TiCu2Al (Fm-3m, No. 225) / r²SCAN / mean density of states in a window of roughly ±0.4 eV centred on EF: 0.423 states/eV per atom
Rb2CdF4 (I4/mmm, No. 139) / PBEsol / C13: 25.93 GPa / C33: 73.86 GPa / C44: 12.57 GPa / Voigt-Reuss-Hill Poisson ratio ν_VRH: 0.322 / longitudinal wave velocity of the polycrystalline aggregate: 3.772 km/s / shear sound speed (polycrystalline): 1.932 km/s
GaAl2N2As (P1, No. 1), neutral interstitial Cu atom, 24-atom cell / r²SCAN / mean density of states in a window of roughly ±0.4 eV centred on EF: 0.112 states/eV per atom
Al2PAs (I-42d, No. 122) / r²SCAN+D3(BJ)-ATM (remark: doubtful) / conduction-band effective mass: 0.32 m_0
Sc3MnC3 (Cmcm) / r²SCAN / formation energy from the elements: -0.6 eV per atom
La2GeS5 (Pbam, No. 55), neutral Ge vacancy, 32-atom cell / HSE06 / theoretical largest energy gap near the Fermi level: 0.401 eV / theoretical energy gap between occupied and unoccupied states: 0.401 eV / total magnetic moment per cell: 0.000 μB / maximum local spin moment: 0.000 μB
SrPtO3(11-20) surface (R-3, No. 148), 5.5 Å film / r²SCAN / E_vac − EF: 4.6 eV
Fe6Ga(0001) surface (R-3m, No. 166), 11.4 Å film / HISS / theoretical energy band gap: 0.0 eV
GeSb2Se2Te2 (R-3m, No. 166) / MACE-MPA-0 (machine-learned potential) / mean atomic volume: 28 A^3/atom
Pd4Co3NiGe4 (I-42m, No. 121) / PBEsol / mean atomic volume: 13 A^3/atom
RuPtNi2Al2 (P4mm, No. 99) / HSE06 / theoretical energy band gap: 0.0 eV
Ba3Ca3As2P4 (P-62m, No. 189), neutral As interstitial, 36-atom cell / r²SCAN / maximum host-atom displacement: 0.639 Å